With HSE06+D3, we obtain for C2F6Hg2O6Se2 (No. 2) (at 1.5 GPa) a V/N of 14.8 Å³/atom.
With rev-vdW-DF2, we obtain for Sn3S5Te (No. 156) a V/N of 24.4 Å³/atom.
Calculations on Ga3Al3N5As (No. 25) with PBEsol yield a V/N of 12.4 Å³/atom.
With r²SCAN, we obtain for the magnesium cadmium tin selenide MgCd2Sn2Se5 (No. 166) a V/N of 24.2 Å³/atom.